First-principles data

compound, case, functional, remark, lower limit of the common logarithm of the Cu(111)-to-SiO2 uptake-rate ratio at 350 °C, upper estimate of log10 of the uptake rate on Cu(111) relative to SiO2 at 350 °C
bare Cu(111) vs. a-SiO2 (4.1 OH/nm²), "initial uptake of methoxo(methyl)bis(methylcyclopentadienyl)hafnium after the inhibitor pyridine (100 Pa; a full layer wherever it stays), precursor supplied at 10 Pa", transition-state theory on r²SCAN+rVV10 (no better than guessing on published processes), "this method missed its lab check on sticking probabilities; first steps on ideal surfaces, not a film's selectivity; one patch of a glass that a learned potential made; the limits are for a further step that takes 1 s or no time; the reference surface relaxed to a lower form; the slab has a lower form; this approach missed its lab check on selectivity; uptake on Cu(111) may be too low", -4.3, 0.0